compound & space group & theory & result & experiment \\
\hline
β-C$_{2}$O$_{4}$Zn & - & r2SCAN & pressure coefficient dω/dp of the highest optical phonon 2.5 cm-1/GPa; Grüneisen parameter γ$_{i}$ of the highest-wavenumber mode 0.06; smallest Gruneisen parameter of phonon modes at 50 cm-1 and above -0.18; B$_{0}$ 40 GPa & - \\
antifluorite Li2S & Fm-3m & r2SCAN & pressure coefficient dω/dp of the highest optical phonon 11.3 cm-1/GPa; Grüneisen parameter γ$_{i}$ of the highest-wavenumber mode 1.24; smallest Gruneisen parameter of phonon modes at 50 cm-1 and above 1.24; B$_{0}$ 42 GPa & bulk modulus 52 GPa \\
ordered MoSe$_{1.5}$S$_{0.5}$ & P-6m2 & r²SCAN+rVV10 & pressure coefficient dω/dp of the highest optical phonon 3.0 cm-1/GPa; Grüneisen parameter γ$_{i}$ of the highest-wavenumber mode 0.26; smallest Gruneisen parameter of phonon modes at 50 cm-1 and above 0.18; B$_{0}$ 39 GPa & - \\
YAsS & Pnma & r2SCAN & pressure coefficient dω/dp of the highest optical phonon 2.7 cm-1/GPa; Grüneisen parameter γ$_{i}$ of the highest-wavenumber mode 0.82; B$_{0}$ 88 GPa & - \\